crystal, symmetry, functional, result
Ba2ZrO4, Pbam, DD-r2SCANH with spin-orbit coupling, calculated band gap 5.42 eV
MnGa35N36, Cm, r2SCAN, energy of formation -0.63 eV/atom